Calculated properties

r2SCAN+SOC run on MgHSe [C2/m] finished: SOC-induced valence-band spin splitting = 0.00 meV, valence-band spin-splitting coefficient α = 0.00 eV Å, magnitude of the conduction-band spin splitting = 0.00 meV, spin-splitting coefficient αCB = 0.00 eV Å
r2SCAN+SOC run on YRuH5 [Immm] finished: SOC-induced valence-band spin splitting = 0.00 meV, valence-band spin-splitting coefficient α = 0.00 eV Å, magnitude of the conduction-band spin splitting = 0.00 meV, spin-splitting coefficient αCB = 0.00 eV Å
r2SCAN+SOC run on Ac2PH2I [P-3m1] finished: SOC-induced valence-band spin splitting = 0.00 meV, valence-band spin-splitting coefficient α = 0.00 eV Å, magnitude of the conduction-band spin splitting = 0.00 meV, spin-splitting coefficient αCB = 0.00 eV Å
r2SCAN+SOC run on SrP7 [P2_1/c] finished: SOC-induced valence-band spin splitting = 0.00 meV, valence-band spin-splitting coefficient α = 0.00 eV Å, magnitude of the conduction-band spin splitting = 0.00 meV, spin-splitting coefficient αCB = 0.00 eV Å
r2SCAN+SOC run on CuAsF6 [P-31c] finished: SOC-induced valence-band spin splitting = 0.00 meV, valence-band spin-splitting coefficient α = 0.00 eV Å, magnitude of the conduction-band spin splitting = 0.00 meV, spin-splitting coefficient αCB = 0.00 eV Å
r2SCAN+SOC run on Cs2LiRh3F12 [R-3m] finished: SOC-induced valence-band spin splitting = 0.00 meV, valence-band spin-splitting coefficient α = 0.00 eV Å, magnitude of the conduction-band spin splitting = 0.00 meV, spin-splitting coefficient αCB = 0.00 eV Å
r2SCAN+SOC run on hanawaltite (Hg7O3Cl2) finished: SOC-induced valence-band spin splitting = 0.00 meV, valence-band spin-splitting coefficient α = 0.00 eV Å, magnitude of the conduction-band spin splitting = 0.00 meV, spin-splitting coefficient αCB = 0.00 eV Å
r2SCAN+SOC run on YAg3Sc2Te6 [C2/m] finished: SOC-induced valence-band spin splitting = 0.00 meV, valence-band spin-splitting coefficient α = 0.00 eV Å, magnitude of the conduction-band spin splitting = 0.00 meV, spin-splitting coefficient αCB = 0.00 eV Å
r2SCAN+SOC run on LiHfPtIn [F-43m] finished: SOC-induced valence-band spin splitting = 110 meV, magnitude of the conduction-band spin splitting = 11 meV, spin-splitting coefficient αCB = 0.20 eV Å
r2SCAN+SOC run on NaAg5F6 [C2/m] finished: SOC-induced valence-band spin splitting = 0.00 meV, valence-band spin-splitting coefficient α = 0.00 eV Å, magnitude of the conduction-band spin splitting = 0.00 meV, spin-splitting coefficient αCB = 0.00 eV Å
r2SCAN+SOC run on FrAlH4 [I4_1/amd] finished: SOC-induced valence-band spin splitting = 0.00 meV, valence-band spin-splitting coefficient α = 0.00 eV Å, magnitude of the conduction-band spin splitting = 0.00 meV, spin-splitting coefficient αCB = 0.00 eV Å
r2SCAN+SOC run on ReSbOF10 [Cmmm] finished: SOC-induced valence-band spin splitting = 0.00 meV, valence-band spin-splitting coefficient α = 0.00 eV Å, magnitude of the conduction-band spin splitting = 0.00 meV, spin-splitting coefficient αCB = 0.00 eV Å